Simulation summary

With ωB97M-V/C-PCM//B3LYP-D4, we obtain for the aqueous cleavage of the Si-N bond of Si(CH3)(NH2)2-NHSiH3 (a cluster model of SiCN) by H2F3⁻ (3 further explicit waters, etchant at 1 mol/L, associative path) (remark: this method missed its lab check) a Gibbs free energy of the third intermediate (adduct) relative to the separated reactants at 25 °C of -31.8 kJ/mol, a free energy of the adduct INT4 relative to the isolated reactants at 25 °C of -0.2 kJ/mol, a Gibbs energy of the hydrogen-transfer transition state TS5 referenced to infinitely separated reactants at 25 °C of -3.1 kJ/mol, a Gibbs energy change from the separated reactants to the fifth intermediate (adduct) at 25 °C of -9.2 kJ/mol, a ΔG‡ of the Si-N bond-breaking transition state TS6 with respect to the separated reactants at 25 °C of -4.0 kJ/mol and a relative free energy of the product complex (PC) at 25 °C, with the sum of the isolated reactants set to zero of -53.7 kJ/mol.

With PBE0-D3(BJ)/SMD//B3LYP-D4, we obtain for the aqueous cleavage of the Si-O bond of Si(OH)2F-OSi(OH)3 (a cluster model of SiO2) by acid hydrolysis with H3O⁺ (1 further explicit water, etchant at 1 mol/L, associative path) (remark: this method missed its lab check; with so few waters the separated reactants lie too high, so the etchant seems too reactive) a Gibbs free energy of the third intermediate (adduct) relative to the separated reactants at 25 °C of 91.2 kJ/mol and a relative free energy of the product complex (PC) at 25 °C, with the sum of the isolated reactants set to zero of 46.0 kJ/mol.

Calculations on Si-N cleavage by F⁻(aq) + NH$_4$⁺(aq) in Si(NHSiH$_3$)F$_2$-NHSiH$_3$ (SiN cluster model) (3 further explicit waters, etchant at 1 mol/L, its parts already together, associative path) with LC-ωPBE-D3(BJ)/SMD//B3LYP-D4 (remark: this method missed its lab check) yield a Gibbs free energy of the third intermediate (adduct) relative to the separated reactants at 25 °C of 26.3 kJ/mol, a fourth transition-state free energy with respect to infinitely separated reactants (silicon–nitrogen bond cleavage, 25 °C) of 42.8 kJ/mol and a relative free energy of the product complex (PC) at 25 °C, with the sum of the isolated reactants set to zero of -28.8 kJ/mol.